First-principles data

GeSe glass, reaction Ge-Ge + H2 → Ge-H + H-Ge of one molecule with one Ge-Ge bond, at one 2.65 Å bond picked for a low transition state, with the attacked Ge bonded to 2 Se and 2 Ge, and the leaving Ge to 2 Se and 2 Ge at angles of 92°, 114° and 116° to the bond, in the product / r2SCAN+rVV10 (remark: a learned potential made the glass) / Bader charge of the attacked Ge: 0.81 e / Bader charge of the leaving Ge: 0.68 e / Bader charge of the molecule's attacking H: -0.26 e / Bader charge of the transferred H: -0.33 e